Task: estimate the r2SCAN meta-GGA result for a neutral Ca vacancy in Co2CaP2 [I4/mmm, #139] (supercell size: 25 atoms).
Answer: average nearest-neighbor outward relaxation at the defect site -0.004 Å and displacement d_max of the most displaced host atom 0.027 Å

Q: What does r2SCAN meta-GGA give for a neutral Si vacancy (site 1 of 5) in ordered TiSi0.875Ge0.125 [P2/m, #10] (supercell size: 32 atoms)?
A: The average nearest-neighbor outward relaxation at the defect site is -0.025 Å and the displacement d_max of the most displaced host atom is 0.104 Å.